DFT results

With r2SCAN meta-GGA, we obtain for Ni6GaTe2 in I4mm an ε$_{2}$ at 0.5 eV excluding the intraband (Drude) term of 97, an ε$_{2}$ at 0.75 eV excluding the intraband (Drude) term of 49, an ε$_{2}$ at 1 eV excluding the intraband (Drude) term of 55, an ε$_{2}$ at 1.25 eV excluding the intraband (Drude) term of 36, an ε$_{2}$ at 1.5 eV excluding the intraband (Drude) term of 30 and an ε$_{2}$ at 2 eV excluding the intraband (Drude) term of 18. With r2SCAN meta-GGA, we obtain for Li3Mg2NpS6 in C2/m a mean Li Bader volume of 3.7 Å3, a mean Mg Bader volume of 5.7 Å3, a mean Np Bader volume of 17.4 Å3 and a mean S Bader volume of 30.0 Å3. Calculations on C$_{40}$H$_{16}$Br$_{2}$N$_{8}$O$_{2}$ in C2 with r²SCAN+rVV10 yield a formation energy per atom of 0.1 eV/atom. With r2SCAN meta-GGA, we obtain for B4 Fe4 Y1 in P4$_{2}$/n an yttrium 4d density of states at the Fermi energy per eV per yttrium atom of 0.28, an iron 3d density of states at the Fermi energy per eV per iron atom of 0.69 and a boron 2p density of states at the Fermi energy per eV per boron atom of 0.078. With r2SCAN meta-GGA, we obtain for TlPdF6 in P-1 a Néel transition temperature of 12 K, a T$_{ord}$ (mean field) of 16 K, an asymptotic Curie temperature of -12 K, an energy width of the spin-wave spectrum of 9.4 meV, a largest spin-wave velocity of 5.7 km/s and a lowest spin-wave speed c$_{min}$ of 2.2 km/s. Calculations on As1 Ba3 Bi1 in P2$_{1}$/c with r²SCAN+rVV10 yield a ⟨q$_{Bader}$⟩(Ba) of 1.24 e, a ⟨q$_{Bader}$⟩(Bi) of -1.83 e and a ⟨q$_{Bader}$⟩(As) of -1.88 e. Calculations on FeHf(SO4)3 in Cc with r²SCAN+U yield a m$_{e}$* (DOS) of 7.3 mₑ, a CB effective density of states at 300 K of 4.9e+20 cm⁻³, an energy distance to the next-lowest conduction band with the same spin orientation of 0.01 eV, a hole density-of-states effective mass of 25 mₑ, an effective density of states in the valence band at 300 K of 3.1e+21 cm⁻³ and an energy separation to the next valence band of the same spin of 1.77 eV. Calculations on C4H6FeO6 in P212121 with r²SCAN+U+rVV10 yield a minimum H–O interatomic distance of 0.98 Å, a minimum H–C interatomic distance of 1.09 Å, a minimum C–O interatomic distance of 1.25 Å and a minimum Fe–O interatomic distance of 2.04 Å.